Computed values

With transition-state theory on optB88-vdW//r2SCAN+rVV10, we obtain for the reaction OH* + BuSH → SBu* + H2O (BuSH = butanethiol) on amorphous Si2N2O with 1.7 NH2, 3.4 OH and 3.4 NH per nm² (1.18 nm² cell, gas at 10 Pa) (remark: r2SCAN+rVV10 missed its lab check on sticking probabilities; its edge-sharing tetrahedra may be unusually reactive; one patch of a glass that a learned potential made; the slab has a lower form; with estimated vibrations) a base-10 logarithm of the per-site net rate in s⁻¹ at 150 °C, assuming no competing reactions of -11.3, a base-10 logarithm of the per-site net rate in s⁻¹ at 250 °C, assuming no competing reactions of -9.4, a base-10 logarithm of the per-site net rate in s⁻¹ at 350 °C, assuming no competing reactions of -8.1 and a base-10 logarithm of the per-site net rate in s⁻¹ at 450 °C, assuming no competing reactions of -7.2.